DFT results

r2SCAN predicts that P replacing Si at the Σ5 (210) symmetric tilt boundary about [001] in fluorite-structured NiSi<sub>2</sub> (substituted for Si where the boundary is most open, one solute atom per 1.30 nm² of grain boundary) (remark: not checked against measurements) has a solute segregation energy, referenced to a substitutional site in bulk NiSi<sub>2</sub> (negative values favour segregation) of -0.85 eV.